* InBP2 (space group R3m): r2SCAN+rVV10 density of states within about 0.4 eV of the Fermi energy 0.052 states/eV per atom
* Nb4FeSe8 (space group C2/m): DFT (PBE) density of states within about 0.4 eV of the Fermi energy 0.506 states/eV per atom
* alpha-SnO (space group P4/nmm), N substituting for O, 5% N: rVV10 density of states within about 0.4 eV of the Fermi energy 0.096 states/eV per atom
* ordered W0.5Mo0.5Al5 (space group P312), neutral missing Al atom (VAl) (site 2 of 5), 36-atom cell: r2SCAN meta-GGA density of states within about 0.4 eV of the Fermi energy 0.250 states/eV per atom
* SrAl2Si2 (space group P-3m1), neutral Al-on-Si antisite, 30-atom cell: DFT (PBE) density of states within about 0.4 eV of the Fermi energy 0.208 states/eV per atom
* cubic CoZrF6: r2SCAN meta-GGA (remark: doubtful: the cells may be in different spin or electronic states, so their differences needn't come from the stated change) density of states within about 0.4 eV of the Fermi energy 0.516 states/eV per atom
* YNi2B2C (space group I4/mmm), Y-site La (LaY), 1 in 5: DFT (PBEsol) density of states within about 0.4 eV of the Fermi energy 0.386 states/eV per atom
* FeI2 (space group P-3m1), Sb substituting for Fe, 1 in 8: rev-vdW-DF2 density of states within about 0.4 eV of the Fermi energy 0.907 states/eV per atom, spin polarization around the Fermi energy -10.24 %, net μ_spin per cell 4.476 μ_B, largest atomic spin magnetic moment 3.335 μ_B